First-principles data

Compound	Symmetry	Method	Vertical energy gap from the conduction band edge to the next band up [eV]	Smallest energy separation to the next band among states near the valence band maximum [eV]	Hole effective mass in the lightest direction [m₀]	Maximum eigenvalue of the hole effective-mass tensor [m₀]	Magnitude of the exchange splitting of the valence band edge [eV]	VB1–VB2 splitting at the VBM [eV]
Ga(OH)$_{2}$F	#19	DFT (r2SCAN)	2.65	0.00	2.99	10.04	0.00	0.06